| crystal | symmetry | case | theory | remark | surface energy [J/m²] |
|---|---|---|---|---|---|
| FeCo$_4$ | R$\bar{3}$m | (0001) surface, 8.0 Å thick film | SevenNet-l3i5 (machine-learned potential) | - | 2.54 |
| ZrTaC$_2$ | Pmmn | (010) surface, 9.1 Å thick film | DFT-PBEsol | - | 1.67 |
| Sr$_4$ZnIn$_3$ | P4/mmm | (110) surface, 11.1 Å thick film | DFT (LDA) | doubtful: it includes the strain energy of another functional's geometry | 0.72 |
| Ti2IrSi2 | C2/m | (010) surface, 5.8 Å film | DFT-HSE06 | doubtful: it includes the strain energy of another functional's geometry | 2.54 |
| AlZrTaO$_6$ | P4$_2$nm | (100) surface, 4.7 Å thick film | DFT (LDA) | doubtful: it includes the strain energy of another functional's geometry | 1.54 |
| SrAuSbSe$_3$ | P2$_1$/m | (010) surface, 6.0 Å thick film | DFT-PBEsol | - | 0.54 |
| SrMg2Zn2 | I4/mmm | (100) surface, 8.8 Å film | optB88-vdW | doubtful: it includes the strain energy of another functional's geometry | 0.80 |
| SrIr$_2$Si$_2$ | I4/mmm | (100) surface, 16.4 Å thick film | PET-OMat-S (machine-learned potential) | - | 1.50 |